| compound | space group | theory | E_mix (ref. RhAl and RhGa, both P213) [meV/atom] |
|---|---|---|---|
| ordered RhAl0.625Ga0.375 | P1 | r²SCAN | 0.791 |